{"compound": "tetragonal iron cobalt aluminum germanide Fe2Co4AlGe", "space_group": "P4/mmm", "method": "DFT (r2SCAN)", "net magnetic moment [μB per atom]": 1.38}
{"compound": "monoclinic indium tungsten nitride InW2N5", "space_group": "Cc", "method": "DFT (r2SCAN)", "density [g/cm³]": 8.57, "energy above competing phases [meV/atom]": 230, "cohesive energy [eV/atom]": 5.43}
{"compound": "MnNi2Ga3", "space_group": "P-3m1", "system": "(20-21) surface", "method": "DFT (r2SCAN)", "surface energy [J/m²]": 1.29}
{"compound": "HgSe", "space_group": "P42/mnm", "system": "(100) surface", "method": "r²SCAN+rVV10", "surface energy [J/m²]": 0.14}
{"compound": "rhombohedral Sc3HfFePd3Sb4 (11-20) surface", "space_group": "R3m", "method": "r²SCAN+rVV10", "surface energy [J/m²]": 1.58}
{"compound": "orthorhombic CsBI4 (001) surface", "space_group": "Pnma", "method": "DFT (r2SCAN)", "surface energy [J/m²]": 0.05}
{"compound": "tetragonal LiAlGe2As4", "space_group": "I-4", "system": "light: sun, lifetime: 1, gap: HSE06, bands: semilocal", "method": "HSE06, with r²SCAN's spin-orbit correction", "calculated band gap in the cell [eV]": 1.24}
{"compound": "triclinic lanthanum bismuth sulfide La2BiS5", "space_group": "P-1", "method": "r²SCAN+rVV10", "formation energy [eV per atom]": -1.72}